{"compound": "Si-I", "system": "(Au_Si–Al_Si) defect complex, charge -1, spin 1/2, about Cs symmetry, nucleus: Si with 4 Si at 2.36 Å, 3.82 Å from the atom with the most spin, mean of 2 alike", "method": "DD-PBE0 on HSE06 geometries", "remark": "the isotropic part lacks core polarization", "²⁹Si isotropic hyperfine coupling constant [MHz]": -22.0, "axial spin-dipolar term b of the ²⁹Si A-tensor (A∥ = a_iso + 2b) [MHz]": -4.09}
{"compound": "4H-SiC", "system": "(B_Si–B_C) defect complex, 4H polytype, charge -1, spin 1/2, on the hexagonal site of Si and the quasi-cubic site of C, about Cs symmetry, nucleus: Si with 4 C at 1.88 to 1.90 Å, 4.65 Å from the atom with the most spin, mean of 2 alike", "method": "DD-PBE0 on HSE06 geometries", "remark": "the isotropic part lacks core polarization", "²⁹Si isotropic hyperfine coupling constant [MHz]": -21.7, "axial spin-dipolar term b of the ²⁹Si A-tensor (A∥ = a_iso + 2b) [MHz]": -3.90}